DFT results

## single Co atom adsorbed on the bare Ta-terminated θ-TaN(0001) surface
transition-state theory on rev-vdW-DF2 results
remark: the same calculation in r2SCAN+rVV10 missed its lab check on barriers; functionals disagree on its spin
rate per path of hopping in the easiest direction (25 °C): 7.6e+06 s⁻¹
rate per path of hopping in the easiest direction (100 °C): 1.1e+08 s⁻¹
rate per path of hopping in the easiest direction (250 °C): 2.1e+09 s⁻¹
rate per path of hopping in the easiest direction (400 °C): 1.1e+10 s⁻¹

## polar orthorhombic (Pca21) Hf0.5Zr0.5O2 with Si on 6.25% of the cation sites, (111) film at -1% biaxial strain, one quasi-random Hf15Zr15Si2O64 cell
DFT-LDA results
remark: not checked against measurements
lattice constant a: 5.215 Å
lattice constant b: 4.945 Å
lattice constant c: 4.968 Å

## reaction Cu(hfac)(cod)* → Cu(CF3C(O)CC(CF3)O)(cod)* + H* on Cu(111), cod: 1,5-cyclooctadiene, hfac: hexafluoroacetylacetonate
harmonic transition-state theory on RPBE//rev-vdW-DF2 results
remark: only an estimate, as no saddle converged
log10 of the backward rate constant in s⁻¹ (300 °C, per site at unit coverages): 4.7
log10 of the reaction probability per collision from the gas (300 °C): -28.7

## gas-phase oxidative addition RhCp(CO) + CH3CH2I → Rh(C2H5)CpI(CO)
PW6B95-D3(BJ)//ωB97X-D3(BJ) results
remark: the same calculation in ωB97M-V missed its lab check on activation energies; backside and radical paths weren't searched
activation enthalpy at 298 K (from separated reactants, singlet path): -27.2 kJ/mol